DFT results

Q: What does LAK on r²SCAN geometries give for a Ga atom (bonded to 3 O and 1 H; to 4 O without the defect; 1.43 Å from the defect) at an O vacancy holding one H (charge -1; as H on metal; the missing O was bonded to 2 Ga and 1 Zn; nearest metals Ga at 1.4 Å, Ga at 1.4 Å, Zn at 1.9 Å, Ga at 3.8 Å and In at 3.8 Å) in amorphous InGaZnO4 of low density (5.24 g/cm³) (remark: such values missed their lab check; a learned potential made the glass; metals trap two of the electrons, and in HSE06 such forms are almost never as stable as charge +1)?
A: The ⁷¹Ga QCC (C_Q) is -12.3 MHz.